DFT results

1. HgSb2Se2Cl2 (C2/m), +2.4% biaxial strain in the (001) plane, other dimensions held: GGA-PBEsol (remark: doubtful) mean electronic relative permittivity 10.18, long-wavelength refractive index (mean over directions) 3.190
2. MgNi2Al (P4/mmm), +0.75% [110] uniaxial strain: HSE12s density of states within about 0.2 eV of the Fermi level 0.393 states/eV per atom, mean Fermi velocity 6.652 10⁵ m/s, energy relative to the unstrained cell 0.392 meV/atom, uniaxial stress, positive in tension 1.348 GPa
3. InScY4Sb6 (Cm): r²SCAN (remark: without LO-TO splitting) highest zone-center phonon 214 cm⁻¹
4. BaAuMg2Si (I4mm): GGA-PBEsol (remark: without LO-TO splitting) highest zone-center phonon 284 cm⁻¹
5. Pd5Si (R32): r²SCAN lowest optical phonon at the zone centre (negative if imaginary) -32.10 cm⁻¹
6. CdBe7S5Se3 (P3m1), +1% biaxial strain in the (0001) plane: r²SCAN volume 16.9 Å³ per atom
7. wurtzite-kesterite Ag2ZnSiS4, -3% [001] uniaxial strain: HSE volume 21.0 Å³ per atom
8. ordered W0.25Mo0.75 (Immm): EAM (force field) (remark: without LO-TO splitting) highest zone-center phonon 280 cm⁻¹